Al₂Rh₅SnY₂ (space group P4/mbm); r²SCAN; absorptive part of the interband relative permittivity at 0.5 eV 50; absorptive part of the interband relative permittivity at 0.75 eV 42; absorptive part of the interband relative permittivity at 1 eV 50; absorptive part of the interband relative permittivity at 1.25 eV 32; absorptive part of the interband relative permittivity at 1.5 eV 27; absorptive part of the interband relative permittivity at 2 eV 19